At the r2SCAN+rVV10 level, a neutral Si atom on Ge's site in Ge(001)-(2×1)-Cl surface (surface cell area 1.28 nm²) (remark: this method missed its lab check) shows a segregation energy from the ninth to the top atomic layer, negative if favourable of -0.36 eV, an E(layer 2) − E(layer 9) of 0.03 eV, an energy of the atom in the third layer between the dimer rows relative to the ninth layer of 0.02 eV, a ΔE_seg (L9 → L3, sub-dimer-row site), <0 favourable of -0.01 eV, an energy change on moving the atom from the ninth to the fourth layer, between dimer rows of 0.04 eV and a layer-9-to-layer-4 segregation energy, beneath-dimer-row position, negative values favour segregation of -0.04 eV.

According to rev-vdW-DF2//r2SCAN+rVV10, a neutral C atom on Si's site in Br-covered Si(001)-2×1 (2.36 nm² cell) (remark: r2SCAN+rVV10 missed its lab check) has a segregation energy from the ninth to the top atomic layer, negative if favourable of 0.57 eV, an E(layer 2) − E(layer 9) of -0.44 eV, an energy of the atom in the third layer between the dimer rows relative to the ninth layer of 0.39 eV, a ΔE_seg (L9 → L3, sub-dimer-row site), <0 favourable of -0.39 eV, an energy change on moving the atom from the ninth to the fourth layer, between dimer rows of 0.25 eV and a layer-9-to-layer-4 segregation energy, beneath-dimer-row position, negative values favour segregation of -0.38 eV.

According to RPBE//r2SCAN+rVV10, a neutral As atom on Si's site in H-covered Si(001)-2×1, strained by −3.0% in its plane (2.22 nm² cell) (remark: r2SCAN+rVV10 missed its lab check) has a segregation energy from the ninth to the top atomic layer, negative if favourable of 0.43 eV, an E(layer 2) − E(layer 9) of 0.05 eV, an energy of the atom in the third layer between the dimer rows relative to the ninth layer of 0.17 eV, a ΔE_seg (L9 → L3, sub-dimer-row site), <0 favourable of 0.00 eV, an energy change on moving the atom from the ninth to the fourth layer, between dimer rows of 0.08 eV and a layer-9-to-layer-4 segregation energy, beneath-dimer-row position, negative values favour segregation of 0.01 eV.

At the HSE06-D3(BJ)//r2SCAN+rVV10 level, a neutral Te atom on Si's site in Si(001)-(2×1)-H surface (surface cell area 2.36 nm²) (remark: r2SCAN+rVV10 missed its lab check) shows a segregation energy from the ninth to the top atomic layer, negative if favourable of -0.92 eV, an E(layer 2) − E(layer 9) of -0.39 eV, an energy of the atom in the third layer between the dimer rows relative to the ninth layer of 0.01 eV, an energy change on moving the atom from the ninth to the fourth layer, between dimer rows of -0.05 eV and an E(layer 6) − E(layer 9) of 0.00 eV.

At the rev-vdW-DF2//r2SCAN+rVV10 level, a neutral S atom on Si's site in Si(001)-(2×1)-Cl surface (surface cell area 2.36 nm²) (remark: r2SCAN+rVV10 missed its lab check; includes a rearrangement of the surface; other bonds change too) shows a segregation energy from the ninth to the top atomic layer, negative if favourable of -1.21 eV.

At the RPBE//r2SCAN+rVV10 level, a neutral Sn atom on Si's site in clean dimer-reconstructed Si(001)-2×1, four dimers per supercell (surface cell area 1.18 nm²) (remark: r2SCAN+rVV10 missed its lab check) shows a segregation energy from the ninth to the top atomic layer, negative if favourable of -1.09 eV, an E(layer 2) − E(layer 9) of -0.33 eV, an energy of the atom in the third layer between the dimer rows relative to the ninth layer of -0.34 eV, a ΔE_seg (L9 → L3, sub-dimer-row site), <0 favourable of -0.15 eV, an energy change on moving the atom from the ninth to the fourth layer, between dimer rows of -0.23 eV and a layer-9-to-layer-4 segregation energy, beneath-dimer-row position, negative values favour segregation of 0.10 eV.

According to rev-vdW-DF2//r2SCAN+rVV10, a neutral Al atom on Si's site in hydrogen-covered silicon (001)-2×1 surface with its in-plane lattice parameter changed by +3.0% (surface cell area 2.51 nm²) (remark: r2SCAN+rVV10 missed its lab check) has a segregation energy from the ninth to the top atomic layer, negative if favourable of 0.12 eV, an E(layer 2) − E(layer 9) of 0.02 eV, an energy of the atom in the third layer between the dimer rows relative to the ninth layer of -0.23 eV, a ΔE_seg (L9 → L3, sub-dimer-row site), <0 favourable of 0.24 eV, an energy change on moving the atom from the ninth to the fourth layer, between dimer rows of -0.12 eV and a layer-9-to-layer-4 segregation energy, beneath-dimer-row position, negative values favour segregation of 0.17 eV.

According to r2SCAN+rVV10, a neutral P atom on Ge's site in bare Ge(001)-2×1 surface (surface cell area 1.28 nm²) (remark: this method missed its lab check) has a segregation energy from the ninth to the top atomic layer, negative if favourable of -0.83 eV, an E(layer 2) − E(layer 9) of -0.57 eV, an energy of the atom in the third layer between the dimer rows relative to the ninth layer of -0.15 eV, a ΔE_seg (L9 → L3, sub-dimer-row site), <0 favourable of -0.64 eV, an energy change on moving the atom from the ninth to the fourth layer, between dimer rows of -0.16 eV and a layer-9-to-layer-4 segregation energy, beneath-dimer-row position, negative values favour segregation of -0.54 eV.

At the rev-vdW-DF2//r2SCAN+rVV10 level, a neutral P atom on Si's site in H-covered Si(001)-2×1, strained by −1.5% in its plane (2.29 nm² cell) (remark: r2SCAN+rVV10 missed its lab check) shows a segregation energy from the ninth to the top atomic layer, negative if favourable of 0.26 eV, an E(layer 2) − E(layer 9) of -0.01 eV, an energy of the atom in the third layer between the dimer rows relative to the ninth layer of 0.25 eV, a ΔE_seg (L9 → L3, sub-dimer-row site), <0 favourable of -0.11 eV, an energy change on moving the atom from the ninth to the fourth layer, between dimer rows of 0.15 eV and a layer-9-to-layer-4 segregation energy, beneath-dimer-row position, negative values favour segregation of -0.08 eV.

According to rev-vdW-DF2//r2SCAN+rVV10, a neutral N atom on Si's site in H-saturated Si(001)-(2×1) surface (2.36 nm² surface cell) (remark: r2SCAN+rVV10 missed its lab check; includes a rearrangement of the surface) has a segregation energy from the ninth atomic layer to the top atomic layer (negative if favourable) of -0.79 eV, a segregation energy from the ninth atomic layer to the third atomic layer (between the dimer rows) (negative if favourable) of 0.28 eV, a segregation energy from the ninth atomic layer to the third atomic layer (under a dimer row) (negative if favourable) of -0.48 eV, a segregation energy from the ninth atomic layer to the fourth atomic layer (between the dimer rows) (negative if favourable) of 0.19 eV, a segregation energy from the ninth atomic layer to the fourth atomic layer (under a dimer row) (negative if favourable) of -0.23 eV and a segregation energy from the ninth atomic layer to the sixth atomic layer (negative if favourable) of 0.02 eV.

According to RPBE//r2SCAN+rVV10, a neutral Ga atom on Si's site in H-covered Si(001)-2×1, strained by +3.0% in its plane (2.51 nm² cell) (remark: r2SCAN+rVV10 missed its lab check) has a segregation energy from the ninth to the top atomic layer, negative if favourable of 0.26 eV, an E(layer 2) − E(layer 9) of 0.08 eV, an energy of the atom in the third layer between the dimer rows relative to the ninth layer of -0.15 eV, a ΔE_seg (L9 → L3, sub-dimer-row site), <0 favourable of 0.23 eV, an energy change on moving the atom from the ninth to the fourth layer, between dimer rows of -0.09 eV and a layer-9-to-layer-4 segregation energy, beneath-dimer-row position, negative values favour segregation of 0.14 eV.

According to HSE06-D3(BJ)//r2SCAN+rVV10, a neutral Sb atom on Si's site in −1.5% biaxially strained Si(001)-2×1 with H termination (2.29 nm² surface cell) (remark: r2SCAN+rVV10 missed its lab check; a state is metallic, and so sensitive to the k-mesh; its electronic state is in doubt) has a segregation energy from the ninth atomic layer to the top atomic layer (negative if favourable) of 0.44 eV, a segregation energy from the ninth atomic layer to the second atomic layer (negative if favourable) of 0.06 eV, a segregation energy from the ninth atomic layer to the third atomic layer (between the dimer rows) (negative if favourable) of 0.03 eV, a segregation energy from the ninth atomic layer to the third atomic layer (under a dimer row) (negative if favourable) of 0.13 eV, a segregation energy from the ninth atomic layer to the fourth atomic layer (between the dimer rows) (negative if favourable) of -0.04 eV and a segregation energy from the ninth atomic layer to the fourth atomic layer (under a dimer row) (negative if favourable) of 0.15 eV.

At the HSE06-D3(BJ)//r2SCAN+rVV10 level, a neutral Bi atom on Si's site in H-saturated Si(001)-(2×1) surface (2.36 nm² surface cell) (remark: r2SCAN+rVV10 missed its lab check; its electronic state is in doubt; the dopant has lost some of that site's bonds) shows a segregation energy from the ninth atomic layer to the top atomic layer (negative if favourable) of -0.19 eV.